{"formula": "the gas-phase dissociative ionization e⁻ + MoCl4(NCMe) → MoCl3(NCMe) + Cl⁺ + 2 e⁻", "case": "NCMe: acetonitrile", "xc": "B2GP-PLYP-D3(BJ)//ωB97X-D3(BJ)", "remark": "not checked against measurements", "thermodynamic threshold energy at 0 K [eV]": 16.43}
{"formula": "dissociation of an isolated IrBr(CO)3 molecule into Ir(CO)3 and Br⁻ upon capture of a free electron", "xc": "ωB97M-V//ωB97X-D3(BJ)", "remark": "not checked against measurements", "thermodynamic threshold energy at 0 K [eV]": 0.25}
{"formula": "dissociation of an isolated MoO2Cl(NH2) molecule into MoO2(NH2) and Cl⁻ upon capture of a free electron", "xc": "r2SCAN-D4//ωB97X-D3(BJ)", "remark": "not checked against measurements", "thermodynamic threshold energy at 0 K [eV]": 0.86}
{"formula": "GeH⁻ formation by electron attachment to gas-phase Ge(O)H with loss of a neutral oxygen atom", "xc": "CCSD(T)//ωB97X-D3(BJ)", "remark": "not checked against measurements", "thermodynamic threshold energy at 0 K [eV]": 3.41}
{"formula": "gas-phase dissociative electron attachment e⁻ + Ru(MeCp)H → Ru(MeCp)⁻ + H", "xc": "PBE0-D3(BJ)//ωB97X-D3(BJ)", "remark": "not checked against measurements; a ground state's spin is unsure", "thermodynamic threshold energy at 0 K [eV]": 2.61}
{"formula": "gas-phase dissociative electron attachment e⁻ + SnMe2Br → SnMeBr + CH3⁻", "xc": "PBE0-D3(BJ)//ωB97X-D3(BJ)", "remark": "not checked against measurements", "thermodynamic threshold energy at 0 K [eV]": 1.47}
{"formula": "the gas-phase dissociative electron attachment e⁻ + GaMe2(Me-amd) → GaMe2 + Me-amd⁻", "case": "Me-amd: N,N'-dimethylacetamidinato", "xc": "ωB97M-V//ωB97X-D3(BJ)", "remark": "not checked against measurements", "thermodynamic threshold energy at 0 K [eV]": 2.46}
{"formula": "Cl-atom loss on electron ionization of gaseous GaCl(OH2) (products: Ga(OH2)⁺ + Cl + 2 e⁻)", "xc": "r2SCAN-D4//ωB97X-D3(BJ)", "remark": "not checked against measurements", "thermodynamic threshold energy at 0 K [eV]": 10.15}
{"formula": "gas-phase ion-pair dissociation e⁻ + IrO2Br → IrO2⁺ + Br⁻ + e⁻", "xc": "CCSD(T)//ωB97X-D3(BJ)", "remark": "not checked against measurements; some of this molecule's thresholds have a large triples correction", "thermodynamic threshold energy at 0 K [eV]": 10.07}
{"formula": "dissociation of an isolated CHCl molecule into CCl and H⁻ upon capture of a free electron", "xc": "B2GP-PLYP-D3(BJ)//ωB97X-D3(BJ)", "remark": "not checked against measurements; a ground state's spin is unsure", "thermodynamic threshold energy at 0 K [eV]": 2.74}
{"formula": "gas-phase dissociative electron attachment e⁻ + Ta(O)Me2 → TaMe2 + O⁻", "xc": "PBE0-D3(BJ)//ωB97X-D3(BJ)", "remark": "not checked against measurements", "thermodynamic threshold energy at 0 K [eV]": 6.83}
{"formula": "gas-phase dissociative ionization e⁻ + Si(nPr)F2 → Si(nPr)F⁺ + F + 2 e⁻", "xc": "B2GP-PLYP-D3(BJ)//ωB97X-D3(BJ)", "remark": "not checked against measurements", "thermodynamic threshold energy at 0 K [eV]": 13.44}
{"formula": "the gas-phase ion-pair formation e⁻ + NiCp(OH) → Ni(OH)⁺ + Cp⁻ + e⁻", "xc": "r2SCAN-D4//ωB97X-D3(BJ)", "remark": "not checked against measurements", "thermodynamic threshold energy at 0 K [eV]": 10.29}
{"formula": "gas-phase electron-impact dissociative ionization e + Ir(O2CH)2 → Ir(O2CH)⁺ + O2CH + 2e", "xc": "PBE0-D3(BJ)//ωB97X-D3(BJ)", "remark": "not checked against measurements", "thermodynamic threshold energy at 0 K [eV]": 12.96}
{"formula": "the gas-phase dissociative electron attachment e⁻ + SiH2Cl2 → SiH2Cl + Cl⁻", "xc": "B2GP-PLYP-D3(BJ)//ωB97X-D3(BJ)", "remark": "not checked against measurements", "thermodynamic threshold energy at 0 K [eV]": 1.14}
{"formula": "the gas-phase dissociative ionization e⁻ + SiHMeCl → SiHCl + CH3⁺ + 2 e⁻", "xc": "CCSD(T)//ωB97X-D3(BJ)", "remark": "not checked against measurements", "thermodynamic threshold energy at 0 K [eV]": 12.22}